| Crystal | Case | Functional | Remark | Result |
|---|---|---|---|---|
| I-covered Al(100) at a coverage of 6.3 I atoms/nm², starting from the clean surface | reaction HI(g) → I(surface) + 1/2 H2(g), A = 1.27 nm² per surface cell | rev-vdW-DF2//r2SCAN+rVV10 | r2SCAN+rVV10 missed its lab check; a rebuilt layer, which a real surface needn't reach | avg. reaction energy, zero to current coverage -1.48 eV |
| initially unpassivated GaN(10-10) with fluorine adsorbed to an areal density of 12.2 atoms/nm² | reaction 1/2 F2(g) → F(surface), A = 0.99 nm² per surface cell | r2SCAN+rVV10 | not checked against measurements; a rebuilt layer, which a real surface needn't reach; this coverage is unstable against its neighbours, or a lower structure was missed | average ΔE of reaction over the coverage range from 8.1 per nm² to the present coverage -2.63 eV |